* orthorhombic GeS, orbitals: Ge S: r2SCAN+D4 Ge p contribution to the monolayer conduction band minimum 78 %, S s contribution to the monolayer conduction band minimum 6 %, S p contribution to the monolayer conduction band minimum 8 %